{"compound": "c-ZrO2 (110) slab in vacuum (Fm-3m, 8 cation layers)", "system": "before adsorption", "method": "r²SCAN+rVV10", "remark": "not checked against measurements", "E(parent bulk) − E(monoclinic P21/c bulk) [meV per cation]": 138.1}
{"compound": "free-standing (111) slab of polar orthorhombic (Pca21) Hf0.5Zr0.5O2 with 2 cation layers", "system": "both faces modified, each with 4 × (2 F replacing one O) per 45 Å² cell, Hf and Zr occupying alternate planes, polar along c", "method": "LDA on r²SCAN+rVV10 geometries", "remark": "not checked against measurements", "E(parent bulk) − E(monoclinic P21/c bulk) [meV per cation]": 43.3}
{"compound": "free-standing HfO2 slab (parent phase: tetragonal P42/nmc, orientation: (100), cation layers: 8)", "system": "Miller indices refer to a 3.6 × 3.6 × 5.2 Å cell, 1×2 supercell, clean surfaces", "method": "r²SCAN on r²SCAN+rVV10 geometries", "remark": "not checked against measurements", "E(parent bulk) − E(monoclinic P21/c bulk) [meV per cation]": 147.5}